Calculations on MoCl5 adsorbed on CO-precovered Mo(110) with 10.7 CO per nm² (cell cross-section 1.12 nm^2) with rev-vdW-DF2 (remark: an adsorbed state may be short-lived; only a state on top of the layer, and a chemisorbed one may have been missed; it may split as it lands) yield a longest intra-adsorbate Mo-Cl bond length of 2.31 Å.